First-principles data

Calculations on an O atom (bonded to 3 Ga; 3.30 Å from the defect) at interstitial H (charge +1; as a hydroxyl; nearest metals Ga at 2.3 Å, Ga at 2.4 Å, Ga at 2.6 Å, Zn at 2.6 Å and Ga at 3.1 Å) in amorphous Ga-Zn mixed oxide with a molar Ga-to-Zn ratio of 5:1 with LAK on r²SCAN geometries (remark: such values missed their lab check; a learned potential made the glass) yield a C_Q(¹⁷O) of 5.15 MHz. With harmonic transition-state theory on r²SCAN+rVV10//rev-vdW-DF2, we obtain for the reaction Ni(CH2CHCH2)(Cp)* → Ni(Cp)* + CH2CHCH2* on Al/Ni-terminated NiAl(110) precovered with 10.7 H per nm² (supercell area of 0.94 nm²) (remark: the same calculation in rev-vdW-DF2 missed its lab check on clean surfaces' barriers; DFT didn't follow the whole path; may be too fast, as any rise to the separated fragments isn't counted) a decadic logarithm of the forward rate coefficient in s⁻¹ at 200 °C of 3.2, a decadic logarithm of the forward rate coefficient in s⁻¹ at 300 °C of 4.8, a decadic logarithm of the forward rate coefficient in s⁻¹ at 400 °C of 5.9 and a decadic logarithm of the reactive sticking coefficient at 300 °C in the absence of blocking by the layer of -7.0. Calculations on an O atom (bonded to 2 Si at 1.62 to 1.64 Å with an angle of 135°; 3.7 Å from the defect's centre; 0.2 Å into the amorphous SiO2 from the interface) at interstitial H (charge +1; 1.7 Å into the Si from the interface) in a stack of SiO2/Si(110) interface with PBEsol ΔSCF on HSE06 geometries (remark: atoms' shifts narrowly missed their lab check; one small model of the interface) yield an O 1s chemical shift from the average binding energy in the bulk-like region of the amorphous SiO2 in the absence of the defect of -0.57 eV, an oxygen 1s chemical shift excluding final-state screening, referred to the average photoemission line inside the amorphous SiO2 film without the defect of 0.51 eV and an O 1s binding energy shift arising from final-state effects, relative to the average line inside the amorphous SiO2 in the absence of the defect of -1.08 eV. Calculations on Au on Si's site next to Se on Si's site in diamond cubic Si [Fd-3m] (charge 0, spin 1/2, about Cs symmetry, nucleus: Si with 4 Si at 2.32 to 2.36 Å, 3.84 Å from the atom with the most spin, mean of 2 alike) with PBEsol on HSE06 geometries (remark: not a gapped ground state in this method; sensitive to the k-mesh) yield a local spin population from Voronoi analysis of 0.017 electrons. Calculations on a gain peak (mostly the N-H stretch of weakly hydrogen-bonded NH2 bonded to Hf and Si) in the infrared difference spectrum (after less before, reacting groups only, field normal to the surface, 20 cm-1 line width) of the step N-H* + HfBr4 → N-HfBr3* + HBr on β-Si3N4(0001) with 6.0 NH2/nm² and 6.0 NH/nm² (1.5 nm² surface cell) with r²SCAN+rVV10 (remark: not checked against measurements; the product may have lower forms) yield an integrated absorption intensity A gained per cell, as for one IR line of equal height of 41 km/mol. Calculations on the aqueous conversion of [Zr(C6H5O)(OH)3(H2O)2] (distorted octahedral, singlet, ligand bound by 1 phenolic O) to [Zr(C6H5O)(OH)3(H2O)] (trigonal bipyramidal, singlet, ligand bound by 1 phenolic O) (balanced by liquid water; ligand, in any protonation state: phenolate) with ωB97M-V/SMD//B3LYP-D4 with no outer waters (remark: not checked against measurements) yield a standard ΔG at 25 °C of 20.3 kJ mol⁻¹. With harmonic transition-state theory on RPBE//rev-vdW-DF2, we obtain for the reaction Cu(hfac)(cod)* → Cu(CF3C(O)CC(CF3)O)(cod)* + H* on Al-terminated θ-CuAl2(001) precovered with 1.6 hfac per nm² (1.83 nm² cell, cod: 1,5-cyclooctadiene, hfac: hexafluoroacetylacetonate) (remark: the surface itself rearranges; the layer rearranges into a higher form than its reference, and a lower one may exist; may be too fast, as any rise to the separated fragments isn't counted) a decadic logarithm of the reactive sticking coefficient at 300 °C in the absence of blocking by the layer of -30.0. Calculations on a C atom (in CH3O; bonded to 3 H and O) of the adsorbed product of the step OH* + MeOH → OMe* + H2O on (010) β-Ga2O3 hydroxylated to 5.8 bridging and 5.8 terminal OH/nm² (adsorbed at an areal density of 0.73/nm²) with r²SCAN on r²SCAN+rVV10 geometries (remark: the product may have lower forms) yield a ground-state q_Bader(C) of 0.48 e, a Bader charge on C in the core-hole state, including the charge of the hole of -0.58 e and a Bader electrons gained by the adsorbate upon core-hole creation (overestimates the charge transfer) of 0.17. Calculations on diffusion of subsurface N toward the Sc-terminated ScSi(010) surface (axes c < a < b, 1.7 N atoms/nm², from its most stable site 2.15 to 4.3 Å deep to that up to 2.15 Å deep) with rev-vdW-DF2 + harmonic transition-state theory (remark: not checked against measurements; run without spin, though it may be magnetic) yield a log₁₀[k(200 °C)/s⁻¹] of 1.2, a log₁₀[k(300 °C)/s⁻¹] of 3.2 and a log₁₀[k(400 °C)/s⁻¹] of 4.7. Calculations on a primary F recoil in aluminum trifluoride (α-AlF3 structure, struck atom bonded to 2 Al, 176-atom cell, T = 0 K, recoil about 3° off [10-10] and 49° off the nearest bond vector, passing 0.3 Å from the F atom 5.0 Å ahead) with r²SCAN molecular dynamics yield a max. KE of any other atom (E_PKA = 11.9 eV) of 3.3 eV, a max. KE of any other atom (E_PKA = 14.3 eV) of 4.3 eV, a max. KE of any other atom (E_PKA = 17.2 eV) of 5.7 eV, a max. KE of any other atom (E_PKA = 20.6 eV) of 7.2 eV, a max. KE of any other atom (E_PKA = 24.8 eV) of 9.3 eV and a max. KE of any other atom (E_PKA = 27.1 eV) of 10.5 eV. With PBEsol on HSE06 geometries, we obtain for the complex formed by a substitutional silicon impurity at the aluminum site and a nitrogen vacancy in w-aluminium nitride (charge -3, spin 1/2, about Cs symmetry, nucleus: N with 4 Al at 1.80 to 2.17 Å, 2.97 Å from the atom with the most spin) an isotropic hyperfine parameter A_iso of ¹⁴N of 5.69 MHz, a dipolar hyperfine coupling T of ¹⁴N (A∥ = A_iso + 2T) of 1.43 MHz, a ¹⁴N quadrupole coupling constant e²qQ/h of -0.34 MHz and a local spin population from Voronoi analysis of 0.030 electrons. With rev-vdW-DF2 + harmonic transition-state theory, we obtain for N out-diffusion at the Mo/Si-terminated (110) face of tetragonal MoSi2 (3 N adatoms per cell (5.6 per nm²), the least tightly bound one going from its lowest-energy absorbed state 2.15–4.3 Å deep to the lowest-energy one up to 2.15 Å deep, the rest staying on the surface) (remark: not checked against measurements) a log₁₀[k(200 °C)/s⁻¹] of 6.4, a log₁₀[k(300 °C)/s⁻¹] of 7.6 and a log₁₀[k(400 °C)/s⁻¹] of 8.4. With G0W0@ωB97X-D3(BJ)//ωB97X-D3(BJ), we obtain for gaseous SnMe2(NH2) (name: amidodimethyltin) (remark: not checked against measurements) an IE of occupied level 1, numbered from the top with degenerate levels merged of 7.3 eV, an IE of occupied level 2, numbered from the top with degenerate levels merged of 9.4 eV, an IE of occupied level 3, numbered from the top with degenerate levels merged of 9.9 eV, an IE of occupied level 4, numbered from the top with degenerate levels merged of 10.1 eV, an IE of occupied level 5, numbered from the top with degenerate levels merged of 10.4 eV and an IE of occupied level 6, numbered from the top with degenerate levels merged of 11.4 eV. Calculations on an In atom (with a share of the trapped electrons; neighbours O at 2.12, 2.12, 2.22 and 2.51 Å; nearest metal In at 2.89 Å; 4.39 Å from the defect) at interstitial H (charge -1; as a hydroxyl; nearest metals Zn at 2.6 Å, In at 2.7 Å, In at 3.0 Å, In at 3.1 Å and In at 3.1 Å) in amorphous indium gallium zinc oxide with an atomic ratio of In:Ga:Zn = 2:1:1 with LAK on r²SCAN geometries (remark: such values missed their lab check, which had only other elements; a learned potential made the glass; metals trap two of the electrons, and in HSE06 such forms are almost never as stable as charge +1; includes a lasting rearrangement of the glass) yield a C_Q(¹¹⁵In) of -261 MHz and an asymmetry ηQ of the quadrupole coupling tensor of 0.78. With r²SCAN+rVV10, we obtain for the reaction 1/2 F2(g) → F(surface) on F-covered HfN(100) at a coverage of 4.9 F atoms/nm², starting from the clean surface (0.81 nm² supercell) (remark: not checked against measurements; r2SCAN+rVV10's magnetism here may be an artefact) a mean energy change of the reaction on going from zero to this coverage of -5.50 eV and a ΔEr averaged over the coverage interval starting at 2.5 nm⁻² and ending at this coverage of -5.47 eV. Calculations on a substitutional technetium impurity at the germanium site in tetragonal germanium oxide (charge -1, spin 1, about D2h symmetry, nucleus: Tc with 6 O at 2.00 to 2.01 Å, part of the defect and with the most spin) with HSE06 hybrid DFT (remark: not checked against measurements) yield an e²qQ/h of ⁹⁹Tc of -52.4 MHz and an asymmetry of the EFG tensor of 0.08.